Calculated properties

We ran r2SCAN+rVV10 with HSE06 band edges on K3OI(110) [Pm-3m] contacted by TiRu(110) [Pm-3m] (remark: this method failed a lab check: a barrier's change between two metals on one substrate) and found that its Schottky barrier height for electrons is 1.82 eV and its Schottky barrier height for holes is 0.54 eV.
We ran r2SCAN+rVV10 with HSE06 band edges on SrZrN2(10-14) [R-3m] contacted by V3Sn(100) [Pm-3n] (remark: this method failed a lab check: a barrier's change between two metals on one substrate) and found that its Schottky barrier height for electrons is -0.26 eV and its Schottky barrier height for holes is 1.41 eV.
We ran r2SCAN with HSE06 band edges on TaPd3 on c-BN(001) (remark: this method failed its lab check) and found that its Schottky barrier height for electrons is 3.08 eV and its Schottky barrier height for holes is 2.70 eV.
We ran r2SCAN+rVV10 with HSE06 band edges on monolayer PdS2 on MoSi2(110) (remark: the sheet didn't stay whole; this method failed a lab check: a barrier's change between two contacts, against spectra) and found that its Schottky barrier height for electrons is 0.704 eV and its Schottky barrier height for holes is 1.533 eV.
When the NbIr/GaN(000-1) interface is calculated with r2SCAN with HSE06 band edges (remark: this method failed its lab check), the Schottky barrier height for electrons is 0.55 eV and the Schottky barrier height for holes is 2.60 eV.
We ran r2SCAN with HSE06 band edges on the Pt/CdSe(0001) interface (remark: this method failed a lab check: a barrier's change between two contacts on one III–V crystal; this method failed a lab check: a barrier's change between two nitrides or other such compounds on Si or Ge) and found that its Schottky barrier height for electrons is -0.25 eV and its Schottky barrier height for holes is 1.67 eV. In experiments on Pt on CdSe, the Schottky barrier for electrons is 0.37 eV (300 K).
We ran r2SCAN with hybrid band edges on the amorphous HfN0.52O1.22/4H-SiC heterojunction (remark: a learned potential made the glass; this method failed a lab check: barrier for electrons) and found that its conduction band discontinuity (HfN0.52O1.22 relative to 4H-SiC) is 0.113 eV.
We ran r2SCAN+rVV10 with HSE06 band edges on Fm-3m ZrN(100) on Pmn21 Cu2HgSiSe4(010) (remark: this method failed a lab check: a barrier's change between two metals on one substrate) and found that its Schottky barrier height for electrons is 0.37 eV and its Schottky barrier height for holes is 0.67 eV.
When a V(110)/fluorite-structured SrF2(110) stack is calculated with r2SCAN+rVV10 with HSE06 band edges, the Schottky barrier height for electrons is 2.11 eV.
When PdS2(001) [Pbca] contacted by LaPt2(100) [Fd-3m] is calculated with r2SCAN+rVV10 with HSE06 band edges (remark: this method failed a lab check: a barrier's change between two metals on one substrate), the Schottky barrier height for electrons is 0.32 eV and the Schottky barrier height for holes is 0.59 eV.
We ran r2SCAN with HSE06 band edges on the Y3Si5/SiGe(110) interface and found that its Schottky barrier height for electrons is 0.85 eV and its Schottky barrier height for holes is 0.18 eV.
When SrBiO3(011) [P21/c] contacted by CaTi2O4(010) [Cmcm] is calculated with r2SCAN+rVV10 with HSE06 band edges (remark: this method failed a lab check: a barrier's change between two metals on one substrate), the Schottky barrier height for electrons is 0.60 eV and the Schottky barrier height for holes is 0.49 eV.